First-principles data

DFT-r2SCAN predicts that Mn$_2$Cu$_{10}$Sb$_4$S$_{13}$ (space group I$\bar{4}$2m) has an electron effective mass for density of states calculations of 0.95 m_e, an electron effective density of states (Nc) at 300 K of 2.3e+19 per cm³, a CB1–CB2 separation within the CBM spin channel of 0.18 eV, a hole effective mass m$_p$* of 2.0 m_e, a density of states effective mass of holes of 2.6 m_e and an effective DOS N$_v$ (T = 300 K) of 1.1e+20 per cm³.
r2SCAN+U gives NiAuF6 (space group C2/c) an electron effective mass for density of states calculations of 4.8 m_e, an electron effective density of states (Nc) at 300 K of 2.6e+20 per cm³, a CB1–CB2 separation within the CBM spin channel of 0.19 eV, a separation between the spin-up and spin-down conduction band minima of 0.02 eV, a hole effective mass m$_p$* of 8.0 m_e and a density of states effective mass of holes of 8.7 m_e.
r2SCAN+rVV10 gives PuCsHCl$_6$ (space group P1) an electron effective mass for density of states calculations of 18 m_e, an electron effective density of states (Nc) at 300 K of 2e+21 per cm³, a CB1–CB2 separation within the CBM spin channel of 0.26 eV, a separation between the spin-up and spin-down conduction band minima of 1.01 eV, a hole effective mass m$_p$* of 11 m_e and a density of states effective mass of holes of 6.4 m_e.
r2SCAN+rVV10 gives Ac$_2$PbS$_4$ (space group I$\bar{4}$2d) an electron effective mass for density of states calculations of 0.76 m_e, an electron effective density of states (Nc) at 300 K of 1.7e+19 per cm³, an energy of the next conduction band above the lowest one of 0.70 eV, a hole effective mass m$_p$* of 1.5 m_e, a density of states effective mass of holes of 4.8 m_e and an effective DOS N$_v$ (T = 300 K) of 2.6e+20 per cm³.